[r2SCAN] K2TiO3 in Cmcm: elastic constant C44 = 37.3 GPa, elastic constant C55 = 10.6 GPa, elastic constant C66 = 24.7 GPa
[r2SCAN] Cs₂GaH₃P₄O₁₄ in P2₁/c: elastic constant C44 = 20.6 GPa, elastic constant C55 = 21.0 GPa, elastic constant C66 = 12.9 GPa, elastic constant C15 = -0.8 GPa, elastic constant C25 = 8.4 GPa, elastic constant C35 = 5.4 GPa